DFT results

rev-vdW-DF2 with spin-orbit coupling gives a WS2/MoS2/WS2 trilayer with AbA BcB AbA stacking (bottom to top) (stacking listed bottom to top, anions in uppercase, layers strained to a common in-plane lattice constant) (remark: not checked against measurements) a CBM weight on layer 2 from the bottom of 52 % and a CBM weight on layer 3 from the bottom of 24 %.
r²SCAN+rVV10 predicts that a 3-layer stack of GaS in AbbA BccB AbbA stacking (bottom-up stacking notation, uppercase anions) (remark: not checked against measurements) has a CBM weight on layer 2 from the bottom of 66 % and a CBM weight on layer 3 from the bottom of 17 %.
rev-vdW-DF2 with spin-orbit coupling gives a 3-layer MoSe2 nanosheet with AbA BaB AbA interlayer registry (bottom-up stacking notation, uppercase anions) (remark: not checked against measurements) a CBM weight on layer 2 from the bottom of 52 % and a CBM weight on layer 3 from the bottom of 24 %.
r²SCAN+rVV10 gives a 3-layer stack of InSe in AbbA BccB AbbA stacking (bottom-up stacking notation, uppercase anions) (remark: not checked against measurements) a CBM weight on layer 2 from the bottom of 41 % and a CBM weight on layer 3 from the bottom of 29 %.
HSE06 on r²SCAN+rVV10 geometries gives a vdW trilayer of MoSe2 (AbA, bottom), MoSe2 (CaC, middle) and WSe2 (AcA, top) (stacking listed bottom to top, anions in uppercase, layers strained to a common in-plane lattice constant) (remark: not checked against measurements) a CBM weight on layer 2 from the bottom of 100 % and a CBM weight on layer 3 from the bottom of 0.00 %.
rev-vdW-DF2 with spin-orbit coupling gives a 3-layer stack of BN in Ab Ba Ab stacking (bottom-up stacking notation, uppercase anions) (remark: not checked against measurements) a CBM weight on layer 2 from the bottom of 54 % and a CBM weight on layer 3 from the bottom of 23 %.
rev-vdW-DF2 with spin-orbit coupling gives a 3-layer WSe2 slab with the stacking sequence AbA BcB AbA (bottom-up stacking notation, uppercase anions) (remark: not checked against measurements) a CBM weight on layer 2 from the bottom of 40 % and a CBM weight on layer 3 from the bottom of 30 %.
rev-vdW-DF2 with spin-orbit coupling predicts that a stack of α-In2Se3 (fourfold side down), α-In2Se3 (fourfold side up) and α-In2Se3 (fourfold side down) (bottom to top) in AbBcA CaBbC AbBcA stacking (bottom-up stacking notation, uppercase anions) (remark: not checked against measurements) has a CBM weight on layer 2 from the bottom of 42 % and a CBM weight on layer 3 from the bottom of 40 %.